[PBE+U] Cs2KCo2F9 (No. 194): net magnetization = 0.57 Bohr magnetons per atom